DFT results

At the TM level, HfPd2Au (110) [P4/mmm] (7.3 Å thin film) shows a theoretical band gap of 0.00 eV. At the PET-OMat-S (machine-learned potential) level, AuCu2Zn [Pmmm] (remark: without LO-TO splitting) shows a maximum zone-center phonon frequency (no LO-TO splitting) of 199 cm⁻¹. At the GGA-PBEsol level, a neutral Si vacancy (V_Si) in YRhPtSi2 [I-4m2] (25-atom supercell, elemental reference states) shows a formation energy E_f of 2.62 eV. At the BEEF-vdW level, Fe3Pt2Ni7 [P4/mmm] shows a N(E) within ~0.4 eV of E_F of 0.909 states/eV per atom, an electron spin polarization in an energy window around E_F of -60.46 % and a largest local magnetic moment (spin contribution) of 3.013 μB. At the r²SCAN+rVV10 level, In on the Mo site (In_Mo) in TiMoS2Te2 [P-6m2] (on 1 of 4 sublattice sites) shows an a of 3.498 Å, a cell length c of 13.07 Å, an average distance from the dopant site to its 6 nearest neighbors of 2.642 Å and a lattice volume change on a per-atom basis of 4.424 %. According to GGA-PBEsol, Au2Ag8In [C2/m] has a B_0 of 123 GPa. At the HSE12s level, zircon gadolinium orthovanadate (100) (3.6 Å thin film) shows an ionization energy of 8.30 eV. When undoped Mg2SiO4 (forsterite, Pnma) is measured, the band gap is 8.8 eV (298 K, approximate value). According to r²SCAN, Co on the Si site (Co_Si) in ringwoodite (dimagnesium silicate) (on 1 of 8 sublattice sites) has a theoretical widest band gap in the vicinity of the Fermi level of 3.170 eV and a theoretical energy gap between occupied and unoccupied states of 1.651 eV. At the r²SCAN level, TaWN [P31m] shows a formation enthalpy of -0.55 eV atom⁻¹. At the PET-MAD-S 1.6 (machine-learned potential) level, Hg5SeTe4 [I-4] shows a Hill shear modulus of 11.63 GPa, an E_VRH of 31.78 GPa, a c11 of 51.70 GPa, a c12 of 31.27 GPa, a c13 of 35.81 GPa and a c33 of 47.07 GPa. According to HSE, a neutral N vacancy (V_N) (next to 1 Al, 2 Ga and 1 In) in InGa3Al2N6 [P2] (24-atom supercell, elemental reference states) (remark: doubtful: it includes the strain energy of another functional's geometry) has a formation energy E_f of 3.61 eV. At the r²SCAN level, La7Bi2SbN2 [I4/mmm] shows an a of 5.051 Å and a cell length c of 26.97 Å. According to HSE, Sc2CS (11-20) [P63/mmc] (8.5 Å thin film) (remark: doubtful: it includes the strain energy of another functional's geometry) has an E_surf of 1.81 J m-2. According to r²SCAN+D3(BJ), a 2D form of Hf2NbSnS8 [P2/m] (2L) has a N(E) within ~0.2 eV of E_F of 0.264 states/eV per atom. At the TASK level, Ti3Ir2NiInAl2 (010) [Amm2] (6.2 Å thin film) shows an electron work function of 4.01 eV. At the MACE-MPA-0 (machine-learned potential) level, Mo3Ru2Ni [P-6m2] shows a B_0 of 274 GPa.